DFT results

Compound	Symmetry	Functional	Average of the 4 shortest interatomic distances from the C site [Å]
C3Si5	C2/c	PBE	1.883
GeC₂O₆	C2	PBE	1.406
CSi₃	C2	r2SCAN	1.824
CSi₄	C2	PBEsol	1.940
C₅Si₁₁	Pm	r2SCAN	1.843
Sn2GeC	Pm	PBE	2.093
CO₂	C2	PBEsol	1.396
SnC₇	Cm	PBEsol	1.734
C11Si	Cm	PBE	1.606
Sn₅Ge₃C₂	Cm	PBE	2.254
CSi₂O₆	C2	PBE	1.396
SiC	Cm	PBEsol	1.758